{"formula": "amorphous SiO₂ with 4.1 OH/nm²", "case": "band of the C-C stretch of CH3 bonded to C (mixed with the rock of CH3 bonded to C; one mode per cell) at the reacting site before the step O-H* + O-Ru(EtCp)* → (O)2Ru* + EtCpH (earlier: Ru(EtCp)(dmpd) binds at O-H and loses dmpd as Hdmpd; dmpd = 2,4-dimethylpentadienyl), 1.5 nm² surface cell", "xc": "GGA-PBEsol", "remark": "such values missed their lab check in r2SCAN+rVV10; one small patch, and a learned potential made the glass", "ω_harm [cm-1]": 962}
{"formula": "Si(100)-(2×1), with one H on each dimer atom", "case": "band of the bend of SiH bonded to three Si (mixed with the symmetric Si-C stretch of CH3 bonded to Si; 2 modes per cell) at the reacting site after the step Si-H* + SiMe3Cl → Si-SiMe3* + HCl, 1.2 nm² cell", "xc": "r2SCAN+rVV10", "remark": "the product may have lower forms", "intensity-weighted mean harmonic frequency [cm-1]": 610, "ω_harm (D in place of H) [cm-1]": 453}